Simulation summary

Calculations on a single adatom of Ir at a step of type A (square microfacet) on Hf(0001) with DFT-PBEsol yield a first-neighbour Hf distance at the step foot of 2.55 Å and a Hirshfeld local magnetic moment magnitude at the bottom of the step of 0.00 Bohr magnetons.